formula & symmetry & case & method & remark & result \\
\hline
monoclinic As$_3$S$_2$TeY$_6$ & C2/m & neutral S vacancy, 36-atom cell & SOGGA & - & density of states within about 0.4 eV of the Fermi level 0.356 states/eV per atom \\
beta-Ge$_2$Mo & I4/mmm & - & r2SCAN & - & density of states within about 0.4 eV of the Fermi level 0.202 states/eV per atom \\
trigonal C$_3$N$_4$Nb$_4$Ta$_3$ & P3m1 & S replacing N (site 3 of 4), 25% S & MS-B86bl & - & density of states within about 0.4 eV of the Fermi level 0.391 states/eV per atom \\
hexagonal CGe$_3$Mo$_5$ & P6$_3$/mcm & Pb replacing Mo (8-fold site), 1 in 20 & HISS & - & density of states within about 0.4 eV of the Fermi level 0.500 states/eV per atom \\
rhombohedral CGaHf$_2$ & R3m & - & HSE06 & - & density of states within about 0.4 eV of the Fermi level 0.232 states/eV per atom \\
tetragonal C$_4$OZr$_8$ & P-4m2 & neutral O interstitial, 26-atom cell & HSE12s & - & density of states within about 0.4 eV of the Fermi level 0.411 states/eV per atom \\
Y8GaSb3Te4 & R-3m & neutral Ga-on-Sb antisite, 32-atom cell & LDA & - & density of states within about 0.4 eV of the Fermi level 0.336 states/eV per atom \\
rhombohedral BiLaTeY & R3m & - & r2SCAN & - & density of states within about 0.4 eV of the Fermi level 0.447 states/eV per atom \\
monoclinic Au$_7$CdGa$_2$In & C2 & - & HSE06 & - & density of states within about 0.4 eV of the Fermi level 0.257 states/eV per atom \\
trigonal S$_4$Te$_4$VW$_3$ & P3m1 & - & rVV10 & doubtful & density of states within about 0.4 eV of the Fermi level 0.256 states/eV per atom \\
hexagonal BRh$_6$Sn$_4$ & P6$_3$/mmc & neutral Sn vacancy (site 1 of 3), 44-atom cell & r2SCAN-L & - & density of states within about 0.4 eV of the Fermi level 0.447 states/eV per atom \\
tetragonal AlNb$_2$Ta & P4/mmm & Zr replacing Ta, 1 in 8 & r2SCAN & - & density of states within about 0.4 eV of the Fermi level 0.675 states/eV per atom \\
tetragonal Al$_4$Co$_3$Cu & P4/mmm & neutral Co vacancy (site 2 of 2), 32-atom cell & HSEsol & - & density of states within about 0.4 eV of the Fermi level 0.234 states/eV per atom \\
L10 FeNi & P4/mmm & Sn replacing Ni, 6.25% Sn & PBEsol & - & density of states within about 0.4 eV of the Fermi level 0.830 states/eV per atom; spin polarisation near the Fermi level -29.75 %; net spin moment of the cell 49.21 μB; largest spin moment on one atom 2.563 μB \\
rhombohedral C$_3$Ti$_2$W$_2$ & R3m & neutral W-on-Ti antisite defect (6-fold site), 28-atom cell & HISS & - & density of states within about 0.4 eV of the Fermi level 0.256 states/eV per atom \\
triclinic Ni$_4$P$_4$Ti$_5$ & P-1 & neutral Ni-on-P antisite defect, 26-atom cell & HSE06 & - & density of states within about 0.4 eV of the Fermi level 0.494 states/eV per atom \\